Cs2AgInAt6 (Fm-3m, no. 225)
functional: r2SCAN+rVV10
absorption of a small sphere in water (400 to 700 nm): 5.7 μm²/μm³
absorption of a small sphere in water (700 to 1350 nm): 5.9 μm²/μm³